Q: What does RPBE give for TaSi$_2$ [No. 180] (C40 crystal, shear plane (0001), shear direction [$\bar{1}$2$\bar{1}$0], cell otherwise free to relax) (remark: not checked against measurements)?
A: The engineering shear strain γ$_m$ corresponding to the stress maximum is 19.2 %.

Task: estimate the PBEsol result for HfSi2 [Cmcm] (C49 structure, axes c < a < b, in shear on (100) along [001], other stresses relaxed) (remark: not checked against measurements; in r2SCAN an instability sets in before the peak).
Answer: engineering shear strain γ$_m$ corresponding to the stress maximum 24.5 %

Task: estimate the r2SCAN result for Ti$_5$Si$_3$ [No. 193] (Mn$_5$Si$_3$ prototype, fully relaxed shear in the (01$\bar{1}$0)[0001] slip system) (remark: not checked against measurements).
Answer: engineering shear strain γ$_m$ corresponding to the stress maximum 24.5 %

Task: estimate the r2SCAN result for CoFe [No. 221] (shear plane (110), shear direction [001], remaining stresses zero) (remark: not checked against measurements; in PBEsol an instability sets in before the peak).
Answer: engineering shear strain γ$_m$ corresponding to the stress maximum 24.5 %

Q: What does RPBE give for Mo$_5$Si$_3$ [No. 140] (W$_5$Si$_3$ prototype, fully relaxed shear in the (010)[001] slip system) (remark: not checked against measurements)?
A: The engineering shear strain γ$_m$ corresponding to the stress maximum is 24.5 %.

Q: What does PBEsol give for FeAl [No. 221] (shear plane (112), shear direction [$\bar{1}$$\bar{1}$1], remaining stresses zero) (remark: not checked against measurements; in r2SCAN an instability sets in before the peak)?
A: The engineering shear strain γ$_m$ corresponding to the stress maximum is 21 %.

Q: What does r2SCAN give for InAs [No. 216] (shear plane (111), shear direction [$\bar{1}$$\bar{1}$2], remaining stresses zero) (remark: not checked against measurements)?
A: The engineering shear strain γ$_m$ corresponding to the stress maximum is 31.5 %.

Q: What does r2SCAN give for IrO$_2$ [No. 136] (rutile-type, (110)[001] shear, all other stress components relaxed) (remark: not checked against measurements; in r2SCAN an instability sets in before the peak)?
A: The engineering shear strain γ$_m$ corresponding to the stress maximum is 33.9 %.

Q: What does RPBE give for CuAl$_2$ [No. 140] (C16 crystal, shear plane (110), shear direction [1$\bar{1}$1], cell otherwise free to relax) (remark: not checked against measurements)?
A: The engineering shear strain γ$_m$ corresponding to the stress maximum is 18.6 %.

Task: estimate the PBEsol result for KTaO$_3$ [No. 221] (cubic perovskite structure, relaxed shear deformation along [110] on (001)) (remark: not checked against measurements; in r2SCAN an instability sets in before the peak).
Answer: engineering shear strain γ$_m$ corresponding to the stress maximum 42 %

Task: estimate the RPBE result for CdTe [No. 216] (shear plane (001), shear direction [100], remaining stresses zero) (remark: not checked against measurements).
Answer: engineering shear strain γ$_m$ corresponding to the stress maximum 29.5 %

Task: estimate the r2SCAN result for HfC [No. 225] (shear plane (001), shear direction [110], remaining stresses zero) (remark: not checked against measurements).
Answer: engineering shear strain γ$_m$ corresponding to the stress maximum 24.5 %

Task: estimate the RPBE result for NiAl$_3$ [No. 62] (Fe3C-type structure (c < a < b), (110)[001] shear, other stress components relaxed) (remark: not checked against measurements; the crystal gives way abruptly).
Answer: engineering shear strain γ$_m$ corresponding to the stress maximum 13.6 %

Q: What does PBEsol give for RhSi [P213] (B20 structure, in shear on (001) along [010], other stresses relaxed) (remark: not checked against measurements)?
A: The engineering shear strain γ$_m$ corresponding to the stress maximum is 15.8 %.

Q: What does r2SCAN give for BeTe [No. 216] (shear plane (111), shear direction [11$\bar{2}$], remaining stresses zero) (remark: not checked against measurements; another distortion may set in much earlier; the crystal gives way abruptly)?
A: The engineering shear strain γ$_m$ corresponding to the stress maximum is 45.5 %.

Task: estimate the r2SCAN result for CoAl [Pm-3m] (in shear on (123) along [-1-11], other stresses relaxed) (remark: not checked against measurements).
Answer: engineering shear strain γ$_m$ corresponding to the stress maximum 28 %

Task: estimate the r²SCAN+rVV10 result for MoS2 [P63/mmc] (2H polytype, in shear on (0001) along [1-100], other stresses relaxed) (remark: not checked against measurements).
Answer: engineering shear strain γ$_m$ corresponding to the stress maximum 5.2 %

Task: estimate the RPBE result for TiN [No. 225] (shear plane (111), shear direction [11$\bar{2}$], remaining stresses zero) (remark: not checked against measurements; in r2SCAN an instability sets in before the peak).
Answer: engineering shear strain γ$_m$ corresponding to the stress maximum 42 %

Task: estimate the r2SCAN result for CuPd [No. 221] (shear plane (110), shear direction [1$\bar{1}$1], remaining stresses zero) (remark: not checked against measurements; so low a stress is rough, and there may be a later peak; in r2SCAN an instability sets in before the peak).
Answer: engineering shear strain γ$_m$ corresponding to the stress maximum 11.4 %

Q: What does RPBE give for CdS [F-43m] (in shear on (111) along [1-10], other stresses relaxed) (remark: not checked against measurements)?
A: The engineering shear strain γ$_m$ corresponding to the stress maximum is 35 %.